Calculated properties

formula & symmetry & system & experiment & functional & remark & result \\
\hline
SnGeSiN4 & Cm, no. 8 & - & - & r2SCAN & - & CBM effective mass 0.28 m_0 \\
SrSc2HfO6 & Imm2, no. 44 & P = 16 GPa & - & optB88-vdW & - & CBM effective mass 1.30 m_0 \\
ScBN2 & P4/mmm & - & - & PBE & - & atomic volume 9 Å^3/atom \\
IrRhAl6 & P-6m2 & - & - & r2SCAN+SOC & - & density of electronic states g(E) within roughly 0.2 eV on either side of the Fermi level 0.256 states/eV per atom \\
PZT 50/50 (Pb2ZrTiO6) & P4/mmm, no. 123 & - & - & HSE06 & - & calculated Eg 3.3 eV \\
MgAg2 & Cmcm, no. 63 & P = 4 GPa & - & PBEsol & - & density of electronic states g(E) within roughly 0.2 eV on either side of the Fermi level 0.313 states/eV per atom \\
Cd2ZnSSe2 & I-4m2, no. 119 & - & - & PBE0 & - & calculated lowest direct bandgap 2.431 eV \\
Na6PBi & P-6m2, no. 187 & under biaxial strain of +2.25% in the (0001) plane & - & WC & - & strain energy per atom 4.630 meV/atom; average in-plane normal stress (+ tensile, − compressive) 1.147 GPa \\
ordered Ge0.5Si0.5O2 & P321, no. 150 & under biaxial strain of -1.6% in the (0001) plane & - & PBE & - & atomic volume 17 Å^3/atom \\
InAl2PAs2 & I-4m2, no. 119 & P = 1 GPa & - & PW91 & - & calculated Eg 1.1 eV \\
MgSnGe2Sb4 & Cm, no. 8 & - & - & r2SCAN & - & density 6.040 g/cm3; mean nearest-neighbour (NN) spacing 2.838 Å; a-axis length 11.40 Å; b 6.354 Å; c-axis length 8.091 Å; lattice parameter β (conventional cell) 133.3 ° \\
LiRu3S6 & P-3m1, no. 164 & - & - & LDA & doubtful: it includes the strain energy of another functional's geometry & heat of formation -0.6 eV/atom \\
Sn3SSeTe & I4mm, no. 107 & under biaxial strain of +2% in the (100) plane & - & PBEsol & - & c-axis length 18.51 Å; density 5.876 g/cm3; mean nearest-neighbour (NN) spacing 2.838 Å; shortest Se–X distance (X in the first shell) 2.788 Å; longest Se–X distance (X = first-shell neighbor) 3.598 Å; ε⊥ (normal to the (100) plane) -1.529 % \\
ordered PbS0.6Te0.4 & R-3m, no. 166 & under biaxial strain of -1.6% in the (0001) plane & - & PBEsol & - & atomic volume 28 Å^3/atom \\
MoWAl2N4 & P3m1, no. 156 & uniaxial strain ∥ [0001]: +1.5%, transverse dimensions constant & - & PBEsol & - & mean nearest-neighbour (NN) spacing 1.913 Å; shortest Al–X distance (X in the first shell) 1.848 Å; longest Al–X distance (X = first-shell neighbor) 1.912 Å \\
YScAlN3 & P3m1, no. 156 & - & - & PET-MAD-S 1.6 (machine-learned potential) & - & heat of formation -1.7 eV/atom \\
Mo2Ag2Cu & I4mm, no. 107 & [100], [001] shear strain component = +2.25% & - & PBE & - & density of electronic states g(E) within roughly 0.2 eV on either side of the Fermi level 0.772 states/eV per atom; strain energy per atom 1.997 meV/atom; shear stress σs 1.832 GPa \\
CuAl5 & Pmmn & at 1.5 GPa & - & r2SCAN & - & atomic volume 15 Å^3/atom \\
21R-silicon carbide & R3m, no. 160 & - & - & GFN1-xTB (tight binding) & - & relative energy E_rel vs. the P63mc (form 1) polymorph 1.52 meV/atom \\
hexagonal zinc selenide & - & - & ZnSe (zincblende, F-43m): formation enthalpy -163.2 kJ/mol (300 K) & PET-OMat-S+D3(BJ) (machine-learned potential) & - & heat of formation -0.7 eV/atom \\
TlAlH4 & C2/c, no. 15 & - & - & r2SCAN & - & hole effective mass (harmonic mean over directions) 0.526 m_0 \\
Ba2ZrPbO6 & P4/mmm & -3% uniaxial strain along [001] & - & PBEsol & - & atomic volume 15 Å^3/atom \\
ScAlBN3 & P3m1, no. 156 & - & - & GW (G₀W₀@PBE) & - & calculated lowest direct bandgap 4.012 eV \\
Ba3ZrTi2O9 & P4mm, no. 99 & - & - & LAK & - & calculated lowest direct bandgap 2.613 eV \\
TiSSe & - & 2D slab, uniaxial ΔL/L0 = -1.2% along the in-plane direction orthogonal to a shortest lattice vector & - & PBEsol & - & in-plane strain perpendicular to the loading direction 0.265 % \\
IrCo2 & P3m1, no. 156 & P = 3 GPa & - & PBE & - & atomic volume 12 Å^3/atom \\
MgZn5O6 & P31m, no. 157 & - & - & PBE & - & heat of formation -1.6 eV/atom \\
AlBNAs & Pmm2, no. 25 & - & - & r2SCAN & - & density of electronic states g(E) within roughly 0.2 eV on either side of the Fermi level 0.193 states/eV per atom; Fermi-surface average of vF 8.619 10⁵ m/s \\
YScAuGa & P-43m, no. 215 & - & - & WC & doubtful: it includes the strain energy of another functional's geometry & energy relative to the F-43m ordering -10.97 meV/atom \\
ordered HfS0.5Se1.5 & P3m1, no. 156 & - & - & PBE+D3(BJ) & - & heat of formation -1.4 eV/atom \\
PbNi3Sn4O12 & Im-3, no. 204 & - & - & r2SCAN & - & largest on-site spin moment 1.680 Bohr magnetons \\
AgAuS & Cmcm, no. 63 & - & - & PBEsol & without LO-TO splitting & maximum zone-center phonon frequency (no LO-TO splitting) 301 cm⁻¹ \\